Simulation summary

AlH(CH3) adsorbed on Al/Ni-terminated NiAl(110) precovered with 2.4 dmap per nm², 1.64 nm² cell, dmap: 1-dimethylamino-2-propoxide
functional: rev-vdW-DF2
remark: this method missed its lab check on clean surfaces; the layer has a lower arrangement that the search missed
formation energy (against Al(s) and CH4(g)): -1.08 eV

interstitial O in amorphous In-Ga-O with an In/Ga atomic ratio of 2/1, at a site where it rests at charge 0 as a peroxide ion, with O bonded to Ga at 2.07 Å, In at 2.31 Å, In at 2.55 Å, and O bonded to In at 2.14 Å, In at 2.19 Å, Fermi level at the conduction band minimum, against ½O2
functional: HSE
remark: a learned potential made the glass; not checked against measurements, and a related check on crystals missed; one site in one model
formation energy (charge -2): -0.68 eV

atomic H adsorbed on Si-terminated CoSi2(111) precovered with 2.7 Me-amd per nm², 1.49 nm² cell, Me-amd: N,N'-dimethylacetamidinate
functional: r2SCAN+rVV10//rev-vdW-DF2
remark: the same calculation in rev-vdW-DF2 missed its lab check on clean surfaces; the layer rearranges into a lower form than its reference
formation energy (against H2(g)): -0.47 eV

H atom adsorbed on Rh(211) at a H precoverage of 10.1 nm⁻², 1.78 nm² cell
functional: optB88-vdW//rev-vdW-DF2
remark: the same calculation in rev-vdW-DF2 missed its lab check on clean surfaces
formation energy (against H2(g)): -0.34 eV

O_i near the SiO2/4H-SiC interface on the polar c-plane faces, 4.9 Å into the 4H-SiC from interface 2, the C face, (000-1), of 4H-SiC against SiO2, bonded to 1 C + 2 Si at charge +2, bonded to 3 Si at charge -2, Fermi level at the VBM of 4H-SiC, against O2 molecules
functional: HISS
remark: one site in one model; not checked against measurements
formation energy (charge +2): 0.33 eV
formation energy (charge +1): 0.08 eV
formation energy (charge 0): 0.64 eV
formation energy (charge -1): 4.54 eV
formation energy (charge -2): 7.01 eV

Hf(NH3)I adsorbed on Hf/N-terminated HfN(100)
functional: RPBE//rev-vdW-DF2
remark: the same calculation in rev-vdW-DF2 missed its lab check
formation energy (against Hf(s), HI(g), NH3(g) and H2(g)): -1.18 eV

adsorbed COOH on a ruthenium (10-15) surface already covered with 1.8 ethylbenzene molecules per square nanometer, 1.69 nm² cell, PhEt: ethylbenzene
functional: optB88-vdW//rev-vdW-DF2
remark: the same calculation in rev-vdW-DF2 missed its lab check on clean surfaces
formation energy (against H2O(g), CH4(g) and H2(g)): 0.64 eV

an interstitial N2 molecule in amorphous Ga-Zn oxide (Ga:Zn = 1:5), at a site beside a void where it rests at charge 0 as an N2 molecule, with N bonded to no metal, and N bonded to Zn at 2.44 Å, Fermi level at the conduction band minimum, against N2 gas
functional: HSE06 (relaxed in HSE06)
remark: a learned potential made the glass; not checked against measurements; without dispersion; one site in one model
formation energy (charge 0): 1.49 eV